DFT results

hybrid DFT (HSE06) gives hexagonal antiperovskite Ba3SbN a calculated lowest direct bandgap of 1.43 eV.

HSE06+D3 gives tetragonal CuIn3As2Te2 (P-4m2) a calculated lowest direct bandgap of 0.67 eV, a bandgap calculated with spin–orbit coupling (SOC) of 0.48 eV, a theoretical density of 6.00 g/cm3 and an E_hull (compound itself excluded from the hull) of 3 meV/atom.

hybrid DFT (HSE06) gives monoclinic Zn2TiON2 (P21) a calculated lowest direct bandgap of 4.16 eV.

HSE06+D3 gives cubic IrSbTe (P213) a calculated lowest direct bandgap of 1.58 eV, a bandgap calculated with spin–orbit coupling (SOC) of 1.09 eV, a theoretical density of 11.60 g/cm3 and an E_hull (compound itself excluded from the hull) of -142 meV/atom. Experiment gives IrSbTe (P213) a density of 11.2 g/cm³ (pyrite type, 298 K, ordered, X-ray density).